According to r2SCAN0, Cu₄Hf₂Te₅S (Cm, No. 8) has a calculated VBM–CBM gap of 1.61 eV.

At the B3PW91 level, CsCu2P (I41/amd) shows a calculated VBM–CBM gap of 2.15 eV.

According to MACE-MPA-0 (machine-learned potential), SrAlB2O6 (R-3) has an average volume per atom of 11.5 Å³ per atom.

At the r2SCAN level, Ru5RhPt2 (P3m1) shows a density of electronic states g(E) within roughly 0.2 eV on either side of the Fermi level of 0.980 states/eV per atom.

At the r2SCAN level, C₉H₇P₃ (P1̄, No. 2) (remark: doubtful: it includes the strain energy of another functional's geometry) shows a ΔHf of 0.23 eV per atom.

At the r2SCAN+D3(BJ) level, C₆H₆BFO₂ (P2₁/c, No. 14) (biaxially strained by +2% in the (010) plane) (remark: doubtful: two programs disagree under rVV10) shows a harmonic average of the effective mass of holes over crystal directions of 3.769 m₀.

At the HSE06 level, AgInSeS (R3m, No. 160) shows an average volume per atom of 21.4 Å³ per atom.

At the HSE06 level, Cs₂AuBi (Cmcm, No. 63) (biaxially strained by +3% in the (100) plane) shows a me* of 0.22 m₀.

According to HSE06, TaNbSe₅ (Pm, No. 6) has a calculated VBM–CBM gap of 0.00 eV.

According to SevenNet-l3i5 (machine-learned potential), CaHfPb2O6 (F-43m) has a ΔHf of -2.01 eV per atom.

According to r2SCAN+D3(BJ), C₁₆H₄Cl₄P₄ (P1̄, No. 2) has a ΔHf of 0.13 eV per atom.

At the HSE06 level, Fe₄CoNi₂ (Fmm2, No. 42) (biaxially strained by +1% in the (001) plane) shows a density of electronic states g(E) within roughly 0.2 eV on either side of the Fermi level of 0.329 states/eV per atom, a spin polarization around the Fermi energy of -35.28 % and a largest local spin magnetic moment μ_spin of 3.057 Bohr magnetons.

According to PET-OMAD-S (machine-learned potential), LaPt₂Pb₂ (P4/nmm, No. 129) (remark: without LO-TO splitting) has a top zone-centre optical mode of 162 1/cm.

At the vdW-DF-C09 level, TiNi₄Al₅ (P4/mmm, No. 123) shows a density of electronic states g(E) within roughly 0.2 eV on either side of the Fermi level of 0.497 states/eV per atom.

At the PBEsol level, Ti₃Ru₄Pt₂Al₃ (P3̄m1, No. 164) (remark: doubtful: the average over energy may be far from the value at the Fermi level itself, and can even change the other way) shows a density of electronic states g(E) within roughly 0.4 eV on either side of the Fermi level of 0.465 states/eV per atom.

According to r2SCAN, In2C3P6 (Cmmm) has an average volume per atom of 20.4 Å³ per atom.

At the SOGGA11 level, V₂Pt₃Zn (P4/mmm, No. 123) shows a ΔHf of -0.64 eV per atom.

According to r2SCAN, MgZnGeO4 (Cm) has a ΔHf of -2.06 eV per atom.

According to MACE-MPA-0+D3(BJ) (machine-learned potential), SrZn₇O₈ (P3m1, No. 156) has an elastic stiffness coefficient c44 of 25.72 GPa, a Hill-averaged Poisson ratio of 0.395, a speed of sound (longitudinal, polycrystalline) of 5.399 km s⁻¹, a speed of sound (shear waves, polycrystal) of 2.251 km s⁻¹ and a θD from elastic constants of 321.6 K.

According to PBEsol, PbGe₂S₃ (P2₁/m, No. 11) (in the unit cell of PbGe₂Se₃) has an average nearest-neighbor distance of 2.589 Å and a ⟨dNN⟩ (S site, 6-fold coordination) of 2.898 Å.

According to rMGGAC, MoAlF₆ (Fm3̄m, No. 225) has a magnetic moment per atom of 0.38 μB per atom.

According to HSE06, WZnGa₂ (I4̄m2, No. 119) has a calculated VBM–CBM gap of 0.00 eV.

At the PBEsol level, ThBi (R3̄m, No. 166) shows an average volume per atom of 29.9 Å³ per atom.

According to r2SCAN, WNi3 (P63/mmc) (+1.2% biaxial strain in the (11-20) plane) has a density of electronic states g(E) within roughly 0.2 eV on either side of the Fermi level of 0.885 states/eV per atom, a strain energy of 4.226 meV atom⁻¹ and a half-trace of the in-plane stress tensor (compression negative) of 5.167 GPa.